Calculated properties

Nb2Ni (C2/m) by HSE → theoretical electronic band gap 0.00 eV
Sn₂Ge₃SeTe₄ (R3m, rhombohedral) by rVV10 → a 4.333 angstrom, lattice constant c 55.71 angstrom, ρ 5.746 g/cm3, average nearest-neighbor distance ⟨dNN⟩ 2.933 angstrom
chalcopyrite silver aluminum telluride, at 2 GPa by MN12-SX → theoretical minimum direct energy gap 2.301 eV [expt.: AgAlTe2 (chalcopyrite, I-42d) at ambient pressure: band gap 2.2 eV]
NaReCl6 (R-3) by PET-OMat-S (machine-learned potential) → C11 4.78 GPa, C12 1.50 GPa, C13 3.19 GPa, C33 27.02 GPa, C44 1.94 GPa
BaIrSiO₆ (P312, trigonal), uniaxial strain ∥ [112̄0]: +2%, transverse dimensions constant by GGA-PBEsol → theoretical electronic band gap 0.00 eV
TaNbCo₆ (Fm3̄m, cubic), +3% equibiaxial strain in (110) by HSE → volume 12.0 A^3/atom
In₂GaAlO₆ (P6̄m2, hexagonal) by GGA-PBEsol → bulk modulus B 192 GPa
CoPdP (P4/nmm, tetragonal) by r2SCAN+rVV10 → theoretical electronic band gap 0.00 eV
Nb₈Ag (I4/mmm, tetragonal), +1% equibiaxial strain in (001) by optB86b-vdW → near-Fermi-level density of states (DOS, window half-width ≈ 0.2 eV) 1.006 states/eV per atom
ZnN₆ (C2, monoclinic), ε_[100] = +2%, uniaxial by r²SCAN → a 11.19 angstrom, unit cell dimension b 5.565 angstrom, ρ 2.507 g/cm3, average nearest-neighbor distance ⟨dNN⟩ 1.279 angstrom, maximum first-shell N–neighbour separation r_max 1.222 angstrom, average transverse strain -0.794 %
VWS₄ (Amm2, orthorhombic) by r2SCAN+SOC → magnetization M 0.16 μ_B/atom
CaTiN₂ (P4/nmm, tetragonal) by r²SCAN → ρ 3.582 g/cm3, average nearest-neighbor distance ⟨dNN⟩ 2.011 angstrom, a 3.779 angstrom, lattice constant c 7.528 angstrom, mean distance between the titanium site and the 5 closest atoms 1.978 angstrom
RuPtAl₂ (Pmmm, orthorhombic) by LDA → near-Fermi-level density of states (DOS, window half-width ≈ 0.2 eV) 0.217 states/eV per atom, mean Fermi speed 7.522 10⁵ m/s
wurtzite MgTe (P63mc) by HSE → theoretical electronic band gap 3.31 eV [expt.: band gap 3.49 eV (β, wurtzite, direct)]
CsTiO6Cl (P312), +2.4% biaxial strain in the (0001) plane, other dimensions held by r²SCAN (remark: without LO-TO splitting) → highest optical phonon frequency at Γ 735 1/cm
Ta₂Co (I4/mcm, tetragonal), +2% equibiaxial strain in (110) by PET-OMAD-S (machine-learned potential) → energy difference ΔE with respect to the unstrained lattice 8.651 meV/atom, average in-plane stress (tensile positive) 4.511 GPa
CdSiN₂ (I4̄2d, tetragonal), at 8 GPa by r²SCAN → volume 11.4 A^3/atom
Fe3Ga (Immm) by LDA → magnetization M 1.24 μ_B/atom
SrMnCoAs₂ (F222, orthorhombic) by HSE → near-Fermi-level density of states (DOS, window half-width ≈ 0.4 eV) 0.051 states/eV per atom, spin polarization ratio near the Fermi energy 11.90 %, maximum spin magnetic moment on a single atom 4.320 μ_B
chalcopyrite silver indium sulfide, ε_[100] = -1%, uniaxial by HISS → lowest Γ-point phonon frequency excluding acoustic modes (imaginary reported as negative) 41.85 1/cm
Al₂PSb (C2/m, monoclinic) by HSE12s → lowest Γ-point phonon frequency excluding acoustic modes (imaginary reported as negative) 107.1 1/cm
Mo2ReSSe5 (Cm) by rVV10 (remark: without LO-TO splitting) → highest optical phonon frequency at Γ 360 1/cm
Ca₃W₂N₆ (I4/mmm, tetragonal), -1.2% equibiaxial strain in (001) by GGA-PBEsol → volume 13.1 A^3/atom
Ca₄Pt₂FeNiN₂ (I4/mmm, tetragonal), +1.6% biaxial strain parallel to (001), zero out-of-plane strain by MACE-MPA-0 (machine-learned potential) → lowest Γ-point phonon frequency excluding acoustic modes (imaginary reported as negative) 29.18 1/cm